First-principles data

α-cristobalite SiO2(101) with 4.9 Q³ silanols/nm², C atom (in C5H7CuO2; bonded to H and 2 C) of the adsorbed product of the step O-H* + Cu(acac)2 → O-Cu(acac)* + Hacac, coverage 0.61 per nm²; r2SCAN ΔSCF on r2SCAN+rVV10 geometries (remark: not checked against measurements; the product may have lower forms); ΔBE(C 1s) vs. gas-phase CH4 (reference C bonded to 4 H) -0.62 eV; initial-state contribution to the C 1s core-level shift relative to C bonded to 4 H in gas-phase CH4 1.44 eV; core-hole screening part of the C 1s CLS relative to C coordinated to 4 H in an isolated CH4 molecule -2.06 eV